Relaxed structures from a DFT study of SiH3SiH2 adsorbed on Si-terminated Mo3Si(110) precovered with 5.9 O per nm²

They can include metastable forms and reference structures, such as a clean host or a free molecule. Learned potentials proposed many of the starting structures, and made any amorphous part.

A slab (H5Mo48O8Si26), relaxed in rev-vdW-DF2 with the first 32 atoms held:
87
Lattice="11.9807 0 0 -3.9936 11.2955 0 0 0 22.5" pbc="T T F"
Si 5.99 0 6
Si 9.984 1.412 6
Si 1.997 2.824 6
Si 5.99 4.236 6
Si -1.997 5.648 6
Si 1.997 7.06 6
Si 5.99 8.472 6
Si -1.997 9.884 6
Mo 0.499 0.706 6.865
Mo 3.494 0.706 6.865
Mo -0.499 3.53 6.865
Mo 8.486 3.53 6.865
Mo 4.493 6.354 6.865
Mo 7.488 6.354 6.865
Mo 0.499 9.178 6.865
Mo 3.494 9.178 6.865
Mo 7.987 0.706 7.729
Mo 5.99 2.118 7.729
Mo 3.994 3.53 7.729
Mo 1.997 4.942 7.729
Mo 0 6.354 7.729
Mo -1.997 7.766 7.729
Mo 7.987 9.178 7.729
Mo 5.99 10.589 7.729
Mo 1.498 2.118 8.594
Mo 10.483 2.118 8.594
Mo 6.489 4.942 8.594
Mo 9.485 4.942 8.594
Mo 2.496 7.766 8.594
Mo 5.491 7.766 8.594
Mo -1.498 10.589 8.594
Mo 1.498 10.589 8.594
Si 7.993 7.067 9.447
Si 0.003 8.483 9.443
Si 4.01 9.889 9.442
Si -3.975 11.275 9.442
Si 3.985 1.415 9.452
Si 7.988 2.805 9.462
Si -0.023 4.226 9.453
Si 3.977 5.678 9.455
Mo 9.486 0.634 10.344
Mo 5.455 3.462 10.338
Mo 2.515 3.604 10.311
Mo 1.419 6.3 10.323
Mo -1.425 6.393 10.31
Mo 6.553 9.236 10.347
Mo 6.558 0.728 10.356
Mo -2.482 9.073 10.359
Mo 1.927 0.731 11.138
Mo 7.947 4.962 11.123
Mo 5.937 6.391 11.144
Mo 1.947 9.214 11.123
Mo -0.028 2.117 11.158
Mo 9.908 3.523 11.21
Mo 3.964 7.871 11.156
Mo -0.042 10.652 11.161
Mo 4.415 2.1 12.133
Mo 3.482 5.079 12.08
Mo 8.435 7.62 12.054
Mo 7.468 2.061 12.208
Mo 0.403 4.859 12.213
Mo -0.416 7.817 12.239
Mo 7.574 10.527 12.191
Mo 4.507 10.587 12.18
Si 2.005 2.909 12.708
Si 6.1 4.257 12.735
Si 9.949 5.711 12.662
Si 1.974 7.052 12.667
Si 6.071 8.353 12.743
Si -1.956 9.936 12.732
Si 10.202 1.416 12.787
Si 2.003 11.051 12.793
O 4.504 0.306 13.229
O 5.158 5.527 13.237
O 9.222 2.638 13.285
O 4.566 8.726 13.264
O 7.296 0.383 13.614
O 5.947 2.847 13.591
O 7.408 8.787 13.621
O 6.091 11.263 13.591
H 0.537 4.794 14.031
Si -0.024 6.353 14.393
Si -1.068 8.815 14.565
H -1.174 5.927 15.269
H 1.13 6.625 15.325
H -0.033 9.566 15.341
H -2.16 8.345 15.466

A slab (H5Mo48O8Si26), relaxed in rev-vdW-DF2 with the first 32 atoms held:
87
Lattice="11.9807 0 0 -3.9936 11.2955 0 0 0 22.5" pbc="T T F"
Si 5.99 0 6
Si 9.984 1.412 6
Si 1.997 2.824 6
Si 5.99 4.236 6
Si -1.997 5.648 6
Si 1.997 7.06 6
Si 5.99 8.472 6
Si -1.997 9.884 6
Mo 0.499 0.706 6.865
Mo 3.494 0.706 6.865
Mo -0.499 3.53 6.865
Mo 8.486 3.53 6.865
Mo 4.493 6.354 6.865
Mo 7.488 6.354 6.865
Mo 0.499 9.178 6.865
Mo 3.494 9.178 6.865
Mo 7.987 0.706 7.729
Mo 5.99 2.118 7.729
Mo 3.994 3.53 7.729
Mo 1.997 4.942 7.729
Mo 0 6.354 7.729
Mo -1.997 7.766 7.729
Mo 7.987 9.178 7.729
Mo 5.99 10.589 7.729
Mo 1.498 2.118 8.594
Mo 10.483 2.118 8.594
Mo 6.489 4.942 8.594
Mo 9.485 4.942 8.594
Mo 2.496 7.766 8.594
Mo 5.491 7.766 8.594
Mo -1.498 10.589 8.594
Mo 1.498 10.589 8.594
Si 0.004 8.465 9.43
Si 4.003 9.881 9.445
Si 3.995 1.429 9.454
Si 7.989 2.814 9.462
Si -0.023 4.223 9.46
Si 3.985 5.668 9.461
Si 7.986 7.077 9.453
Si -3.972 11.277 9.451
Mo 9.47 0.633 10.342
Mo 6.562 0.733 10.302
Mo 2.516 3.609 10.314
Mo 1.432 6.299 10.317
Mo -1.429 6.392 10.304
Mo 5.465 3.45 10.369
Mo -2.48 9.074 10.371
Mo 6.538 9.247 10.357
Mo 7.952 4.966 11.113
Mo 5.914 6.396 11.148
Mo 1.917 9.219 11.129
Mo -0.025 10.659 11.128
Mo 1.969 0.746 11.153
Mo -0.039 2.093 11.172
Mo 9.913 3.525 11.198
Mo 3.927 7.86 11.153
Mo 3.48 5.076 12.117
Mo 8.42 7.623 12.055
Mo 4.498 2.146 12.218
Mo 7.47 2.07 12.196
Mo 0.374 4.888 12.2
Mo -0.438 7.83 12.227
Mo 7.575 10.521 12.2
Mo 4.389 10.597 12.166
Si 1.872 2.925 12.694
Si 9.926 5.719 12.666
Si 1.96 7.051 12.672
Si 6.034 8.383 12.732
Si -1.932 9.987 12.743
Si 1.849 11.267 12.722
Si 10.159 1.387 12.767
Si 6.201 4.319 12.768
O 5.204 5.564 13.215
O 9.213 2.63 13.277
O 4.522 8.744 13.251
O 7.233 0.378 13.591
O 6.039 2.906 13.618
O 3.28 3.265 13.554
O 7.384 8.775 13.613
O 6.052 11.239 13.573
H 0.593 4.765 13.998
Si -0.029 6.343 14.379
Si -1.092 8.805 14.562
H -1.174 5.907 15.255
H 1.123 6.614 15.311
H -0.044 9.558 15.324
H -2.171 8.331 15.476

A slab (H5Mo48O8Si26), relaxed in rev-vdW-DF2 with the first 32 atoms held:
87
Lattice="11.9807 0 0 -3.9936 11.2955 0 0 0 22.5" pbc="T T F"
Si 5.99 0 6
Si 9.984 1.412 6
Si 1.997 2.824 6
Si 5.99 4.236 6
Si -1.997 5.648 6
Si 1.997 7.06 6
Si 5.99 8.472 6
Si -1.997 9.884 6
Mo 0.499 0.706 6.865
Mo 3.494 0.706 6.865
Mo -0.499 3.53 6.865
Mo 8.486 3.53 6.865
Mo 4.493 6.354 6.865
Mo 7.488 6.354 6.865
Mo 0.499 9.178 6.865
Mo 3.494 9.178 6.865
Mo 7.987 0.706 7.729
Mo 5.99 2.118 7.729
Mo 3.994 3.53 7.729
Mo 1.997 4.942 7.729
Mo 0 6.354 7.729
Mo -1.997 7.766 7.729
Mo 7.987 9.178 7.729
Mo 5.99 10.589 7.729
Mo 1.498 2.118 8.594
Mo 10.483 2.118 8.594
Mo 6.489 4.942 8.594
Mo 9.485 4.942 8.594
Mo 2.496 7.766 8.594
Mo 5.491 7.766 8.594
Mo -1.498 10.589 8.594
Mo 1.498 10.589 8.594
Si 3.996 1.392 9.437
Si 0.025 4.26 9.413
Si 4.011 5.633 9.45
Si 7.979 11.292 9.439
Si 7.993 2.818 9.457
Si 7.946 7.065 9.463
Si -0.002 8.452 9.454
Si 3.966 9.879 9.456
Mo 9.438 0.633 10.344
Mo 5.493 3.421 10.328
Mo 2.566 3.562 10.296
Mo -1.432 6.403 10.346
Mo -2.567 9.118 10.346
Mo 6.504 9.259 10.342
Mo 6.562 0.757 10.356
Mo 1.505 6.268 10.375
Mo 0.001 2.208 11.105
Mo 10 3.586 11.107
Mo 7.977 4.994 11.143
Mo 3.949 7.774 11.133
Mo -0.082 10.603 11.098
Mo 1.924 0.747 11.186
Mo 5.888 6.296 11.206
Mo 1.902 9.17 11.18
Mo 4.368 2.056 12.07
Mo 0.605 4.93 12.219
Mo 3.538 4.907 12.182
Mo 8.386 7.733 12.155
Mo -0.517 7.763 12.19
Mo 4.422 10.482 12.245
Mo 7.635 2.178 12.307
Mo 7.438 10.76 12.282
Si 5.83 0.024 12.659
Si 10.033 1.526 12.659
Si 1.917 2.831 12.731
Si 6.14 4.029 12.721
Si 5.977 8.466 12.688
Si -1.91 9.876 12.726
Si 10.027 5.452 12.75
Si 2.259 7.133 12.819
O 8.511 5.912 13.221
O -2.668 11.25 13.243
O 5.337 5.38 13.252
O 1.232 8.335 13.272
O 3.352 3.146 13.579
O 2.124 5.693 13.632
O -0.643 6.036 13.586
O -2.053 8.478 13.61
H 7.618 2.159 14.13
H 7.397 10.472 14.091
Si 7.478 0.458 14.199
Si 5.814 10.595 14.418
H 9.779 0.571 15.257
H 5.831 9.487 15.432
H 7.152 0.412 15.653

A slab (H5Mo48O8Si26), relaxed in rev-vdW-DF2 with the first 32 atoms held:
87
Lattice="11.9807 0 0 -3.9936 11.2955 0 0 0 22.5" pbc="T T F"
Si 5.99 0 6
Si 9.984 1.412 6
Si 1.997 2.824 6
Si 5.99 4.236 6
Si -1.997 5.648 6
Si 1.997 7.06 6
Si 5.99 8.472 6
Si -1.997 9.884 6
Mo 0.499 0.706 6.865
Mo 3.494 0.706 6.865
Mo -0.499 3.53 6.865
Mo 8.486 3.53 6.865
Mo 4.493 6.354 6.865
Mo 7.488 6.354 6.865
Mo 0.499 9.178 6.865
Mo 3.494 9.178 6.865
Mo 7.987 0.706 7.729
Mo 5.99 2.118 7.729
Mo 3.994 3.53 7.729
Mo 1.997 4.942 7.729
Mo 0 6.354 7.729
Mo -1.997 7.766 7.729
Mo 7.987 9.178 7.729
Mo 5.99 10.589 7.729
Mo 1.498 2.118 8.594
Mo 10.483 2.118 8.594
Mo 6.489 4.942 8.594
Mo 9.485 4.942 8.594
Mo 2.496 7.766 8.594
Mo 5.491 7.766 8.594
Mo -1.498 10.589 8.594
Mo 1.498 10.589 8.594
Si 4.013 1.381 9.436
Si 0.024 4.262 9.417
Si 7.964 11.279 9.425
Si 7.996 2.821 9.465
Si 4.006 5.636 9.45
Si 7.947 7.062 9.465
Si -0.001 8.486 9.467
Si 3.974 9.877 9.457
Mo 9.428 0.636 10.324
Mo 5.498 3.429 10.315
Mo 2.574 3.565 10.296
Mo -1.429 6.422 10.341
Mo -2.554 9.121 10.314
Mo 6.501 9.239 10.344
Mo 6.555 0.747 10.369
Mo 1.496 6.27 10.38
Mo 1.93 0.742 11.127
Mo 0.006 2.175 11.102
Mo 10.017 3.584 11.111
Mo 7.985 4.992 11.142
Mo 3.947 7.77 11.131
Mo 5.887 6.289 11.218
Mo 1.91 9.187 11.167
Mo -0.088 10.639 11.21
Mo 4.334 2.067 12.063
Mo 8.383 7.715 12.129
Mo 0.617 4.934 12.223
Mo 3.521 4.882 12.188
Mo -0.555 7.85 12.18
Mo 7.506 10.731 12.214
Mo 7.662 2.182 12.339
Mo 4.483 10.453 12.265
Si 10.053 1.489 12.62
Si 6.089 0.051 12.706
Si 1.897 2.788 12.738
Si 6.134 4.009 12.718
Si -1.935 5.473 12.737
Si 5.99 8.444 12.703
Si -2.164 9.946 12.71
Si 2.239 7.156 12.81
O 4.49 0.212 13.179
O 5.334 5.363 13.246
O 8.521 5.912 13.209
O 1.221 8.392 13.23
O 3.315 3.161 13.593
O 2.119 5.722 13.633
O -0.636 6.081 13.569
O -2.029 8.516 13.587
H 7.773 10.495 13.986
H 7.688 2.267 14.143
Si 7.78 0.535 14.251
Si 6.066 10.589 14.361
H 10.037 0.575 15.198
H 6.154 9.519 15.408
H 7.434 0.504 15.7

A slab (H5Mo48O8Si26), relaxed in rev-vdW-DF2 with the first 32 atoms held:
87
Lattice="11.9807 0 0 -3.9936 11.2955 0 0 0 22.5" pbc="T T F"
Si 5.99 0 6
Si 9.984 1.412 6
Si 1.997 2.824 6
Si 5.99 4.236 6
Si -1.997 5.648 6
Si 1.997 7.06 6
Si 5.99 8.472 6
Si -1.997 9.884 6
Mo 0.499 0.706 6.865
Mo 3.494 0.706 6.865
Mo -0.499 3.53 6.865
Mo 8.486 3.53 6.865
Mo 4.493 6.354 6.865
Mo 7.488 6.354 6.865
Mo 0.499 9.178 6.865
Mo 3.494 9.178 6.865
Mo 7.987 0.706 7.729
Mo 5.99 2.118 7.729
Mo 3.994 3.53 7.729
Mo 1.997 4.942 7.729
Mo 0 6.354 7.729
Mo -1.997 7.766 7.729
Mo 7.987 9.178 7.729
Mo 5.99 10.589 7.729
Mo 1.498 2.118 8.594
Mo 10.483 2.118 8.594
Mo 6.489 4.942 8.594
Mo 9.485 4.942 8.594
Mo 2.496 7.766 8.594
Mo 5.491 7.766 8.594
Mo -1.498 10.589 8.594
Mo 1.498 10.589 8.594
Si 3.985 1.419 9.449
Si 3.979 5.653 9.438
Si 4.015 9.904 9.426
Si -3.982 11.28 9.444
Si 7.984 2.825 9.467
Si -0.021 4.228 9.458
Si 7.989 7.045 9.46
Si 0.016 8.492 9.458
Mo 5.46 3.468 10.339
Mo 2.514 3.604 10.314
Mo 1.42 6.299 10.321
Mo -1.435 6.402 10.322
Mo -2.478 9.086 10.349
Mo 6.57 9.216 10.314
Mo 9.484 0.624 10.37
Mo 6.557 0.751 10.351
Mo 1.939 0.722 11.135
Mo 5.905 6.41 11.137
Mo 3.968 7.854 11.101
Mo 2.002 9.229 11.142
Mo -0.016 2.114 11.155
Mo 9.902 3.511 11.173
Mo 7.93 4.988 11.213
Mo -0.016 10.663 11.164
Mo 4.399 2.079 12.14
Mo 3.486 5.091 12.079
Mo 8.324 7.698 12.068
Mo 7.48 2.124 12.194
Mo 0.434 4.845 12.241
Mo -0.416 7.836 12.249
Mo 7.555 10.476 12.192
Mo 4.586 10.568 12.205
Si 2.016 2.891 12.715
Si 5.991 4.196 12.723
Si -1.888 5.697 12.659
Si 1.99 7.077 12.654
Si 5.863 8.433 12.749
Si -1.963 9.931 12.727
Si 10.25 1.456 12.808
Si 2.061 11.083 12.777
O 4.547 0.289 13.226
O 8.518 5.856 13.202
O 9.237 2.677 13.257
O 5.156 5.498 13.285
O 10.132 0.012 13.616
O 7.369 0.406 13.586
O 5.926 2.798 13.609
O 7.287 8.764 13.6
H 0.631 4.807 14.049
Si 0.024 6.363 14.4
Si -1.051 8.818 14.564
H -1.127 5.929 15.271
H 1.157 6.655 15.351
H -0.041 9.587 15.355
H -2.146 8.344 15.459

A slab (H5Mo48O8Si26), relaxed in rev-vdW-DF2 with the first 32 atoms held:
87
Lattice="11.9807 0 0 -3.9936 11.2955 0 0 0 22.5" pbc="T T F"
Si 5.99 0 6
Si 9.984 1.412 6
Si 1.997 2.824 6
Si 5.99 4.236 6
Si -1.997 5.648 6
Si 1.997 7.06 6
Si 5.99 8.472 6
Si -1.997 9.884 6
Mo 0.499 0.706 6.865
Mo 3.494 0.706 6.865
Mo -0.499 3.53 6.865
Mo 8.486 3.53 6.865
Mo 4.493 6.354 6.865
Mo 7.488 6.354 6.865
Mo 0.499 9.178 6.865
Mo 3.494 9.178 6.865
Mo 7.987 0.706 7.729
Mo 5.99 2.118 7.729
Mo 3.994 3.53 7.729
Mo 1.997 4.942 7.729
Mo 0 6.354 7.729
Mo -1.997 7.766 7.729
Mo 7.987 9.178 7.729
Mo 5.99 10.589 7.729
Mo 1.498 2.118 8.594
Mo 10.483 2.118 8.594
Mo 6.489 4.942 8.594
Mo 9.485 4.942 8.594
Mo 2.496 7.766 8.594
Mo 5.491 7.766 8.594
Mo -1.498 10.589 8.594
Mo 1.498 10.589 8.594
Si 4.019 1.399 9.431
Si 7.985 2.815 9.443
Si 0.021 4.253 9.433
Si 4.009 5.629 9.448
Si 11.963 0.015 9.453
Si 7.944 7.059 9.466
Si -0.004 8.464 9.459
Si 3.969 9.871 9.455
Mo 9.431 0.633 10.32
Mo 5.493 3.426 10.323
Mo 2.555 3.567 10.338
Mo -1.43 6.4 10.349
Mo -2.566 9.118 10.309
Mo 6.501 9.246 10.335
Mo 6.575 0.742 10.361
Mo 1.505 6.281 10.352
Mo 1.973 0.743 11.146
Mo 9.968 3.569 11.089
Mo 7.957 4.988 11.134
Mo 3.935 7.772 11.136
Mo -0.073 10.62 11.135
Mo 0.003 2.206 11.161
Mo 5.871 6.294 11.22
Mo 1.904 9.188 11.185
Mo 4.461 2.029 12.064
Mo 8.38 7.724 12.124
Mo 3.518 4.909 12.193
Mo 0.534 4.967 12.201
Mo -0.564 7.788 12.203
Mo 4.444 10.483 12.246
Mo 7.501 10.727 12.214
Mo 7.662 2.18 12.3
Si 10.021 1.464 12.628
Si 5.903 0.017 12.688
Si 6.136 4.009 12.727
Si 5.981 8.473 12.69
Si -2.125 9.976 12.699
Si 2.056 2.649 12.784
Si 9.987 5.438 12.752
Si 2.202 7.124 12.8
O 5.334 5.368 13.243
O 8.47 5.918 13.208
O 0.576 3.135 13.293
O 1.202 8.343 13.274
O 3.399 3.181 13.606
O 2.073 5.68 13.61
O -0.713 6.068 13.598
O -2.018 8.543 13.574
H 7.717 10.538 14.009
H 7.637 2.157 14.123
Si 7.595 0.449 14.216
Si 6.013 10.603 14.354
H 9.939 0.578 15.196
H 6.099 9.521 15.39
H 7.29 0.438 15.676

A slab (Mo48O8Si24), relaxed in rev-vdW-DF2 with the first 32 atoms held:
80
Lattice="11.9807 0 0 -3.9936 11.2955 0 0 0 22.5" pbc="T T F"
Si 5.99 0 6
Si 9.984 1.412 6
Si 1.997 2.824 6
Si 5.99 4.236 6
Si -1.997 5.648 6
Si 1.997 7.06 6
Si 5.99 8.472 6
Si -1.997 9.884 6
Mo 0.499 0.706 6.865
Mo 3.494 0.706 6.865
Mo -0.499 3.53 6.865
Mo 8.486 3.53 6.865
Mo 4.493 6.354 6.865
Mo 7.488 6.354 6.865
Mo 0.499 9.178 6.865
Mo 3.494 9.178 6.865
Mo 7.987 0.706 7.729
Mo 5.99 2.118 7.729
Mo 3.994 3.53 7.729
Mo 1.997 4.942 7.729
Mo 0 6.354 7.729
Mo -1.997 7.766 7.729
Mo 7.987 9.178 7.729
Mo 5.99 10.589 7.729
Mo 1.498 2.118 8.594
Mo 10.483 2.118 8.594
Mo 6.489 4.942 8.594
Mo 9.485 4.942 8.594
Mo 2.496 7.766 8.594
Mo 5.491 7.766 8.594
Mo -1.498 10.589 8.594
Mo 1.498 10.589 8.594
Si 4.009 1.414 9.435
Si 7.989 2.842 9.436
Si 3.972 9.869 9.445
Si -0.002 0.028 9.457
Si 0.016 4.238 9.465
Si 4.012 5.636 9.468
Si 7.958 7.051 9.463
Si 0.006 8.466 9.474
Mo 9.431 0.634 10.315
Mo 6.557 0.765 10.299
Mo 5.469 3.455 10.329
Mo 2.551 3.566 10.345
Mo -2.531 9.103 10.31
Mo 6.536 9.222 10.319
Mo 1.504 6.29 10.35
Mo -1.432 6.393 10.353
Mo 9.948 3.534 11.12
Mo 7.95 4.996 11.131
Mo 3.945 7.804 11.148
Mo -0.02 10.664 11.145
Mo 1.983 0.746 11.166
Mo -0.041 2.168 11.202
Mo 5.887 6.34 11.243
Mo 1.928 9.234 11.198
Mo 4.499 2.06 12.125
Mo 7.565 2.157 12.105
Mo 8.405 7.743 12.133
Mo 4.428 10.54 12.092
Mo 7.488 10.669 12.073
Mo 3.515 4.928 12.193
Mo 0.53 4.972 12.2
Mo -0.563 7.793 12.202
Si 6.038 0.112 12.703
Si 9.913 1.358 12.709
Si 6.13 4.029 12.745
Si 5.981 8.569 12.713
Si -2.103 9.988 12.692
Si 2.044 2.659 12.782
Si 9.979 5.415 12.768
Si 2.188 7.139 12.794
O 5.335 5.411 13.231
O 8.476 5.941 13.214
O 0.563 3.142 13.291
O 1.191 8.355 13.275
O 3.384 3.188 13.609
O 2.071 5.695 13.607
O -0.719 6.068 13.593
O -2.004 8.557 13.575
